Computed values

clean molybdenum (110) versus OH-terminated amorphous SiO2 (4.1 OH/nm²), initial uptake of Mo(C6H6)2 after the inhibitor (dimethylamino)trimethylsilane (100 Pa; a full layer wherever it stays), precursor at 10 Pa by transition-state theory on optB88-vdW//r²SCAN+rVV10 (no better than guessing on published processes) (remark: r2SCAN+rVV10 missed its lab check on sticking probabilities; first steps on ideal surfaces, not a film's selectivity; one patch of a glass that a learned potential made; the limits are for a further step that takes 1 s or no time; the slab has a lower form; this approach missed its lab check on selectivity; uptake on Mo(110) is rough; uptake on SiO2 is rough) -> log10 uptake-rate ratio, Mo(110) over SiO2, at 250 °C (lower bound) 21.3, upper limit of the log10 uptake-rate ratio Mo(110)/SiO2 at 250 °C 23.5